First-principles data

Crystal, System, Functional, Remark, Result
α-cristobalite SiO2(101) with 4.9 single silanols per nm², "surface O atom (bonded to H and Si, and to Fe of the adsorbate; level with the adsorbate-free surface's top heavy atom) beside the adsorbed product of the step O-Fe(C5H5)* + O3 → O-Fe(C5H5O3)* (earlier: FeCp2 binds at O-H and loses Cp as CpH), coverage 0.61 per nm²", r²SCAN ΔSCF on r²SCAN+rVV10 geometries, "its lab check passed, but had no case like this; the product may have lower forms", "O 1s XPS shift due to initial-state effects, measured from the substrate's own peak 1.28 eV"
baddeleyite-type HfO2, "complex of an indium-on-hafnium substitution and copper in an interstitial position (In_Hf–Cu_i), charge +2, atom: O with 1 Cu at 1.82 Å, 2 Hf at 2.15 to 2.22 Å and 1 In at 2.27 Å, 1.8 Å from the defect", r²SCAN ΔSCF, such values missed their lab check, "O 1s BE shift due to initial-state effects, relative to the same lattice site in the pristine bulk 1.67 eV"
hydroxylated α-Al2O3(0001) (15.3 bridging OH/nm²), "O atom (in a molecule with no bond to the surface; bonded to C; one of 6 alike) of intact adsorbed dicobalt hexacarbonyl tert-butylacetylene, 0.73 nm⁻² coverage", r²SCAN ΔSCF on r²SCAN+rVV10 geometries, not checked against measurements, initial-state part of the O 1s shift (relative to O bonded to C in gaseous CCTBA) -0.19 eV
SiO2/Si(001) (model 2), O atom (bonded to 2 Si at 1.62 to 1.64 Å with an angle of 133°; 2.6 Å from the defect's centre; 1.5 Å into the amorphous SiO2 from the interface) at interstitial H (charge 0; spin moment 1 μB; 0.1 Å into the Si from the interface) in a stack, PBEsol ΔSCF on HSE06 geometries, atoms' shifts narrowly missed their lab check; one small model of the interface, "O 1s chemical shift due to initial-state effects, relative to the same atom in the defect-free system 0.03 eV; core-hole screening contribution to the O 1s shift with respect to the same atom in the absence of the defect 0.12 eV"